Calculated properties

Formula	Symmetry	System	Functional	Remark	Result
WMo2S4TeSe	-	sheet	revPBE	doubtful	electron affinity χ 3.41 eV
YLuO3	P3m1	+3% (0001) biaxial strain, out-of-plane dimension fixed	GGA-PBE	-	static dielectric constant 32.9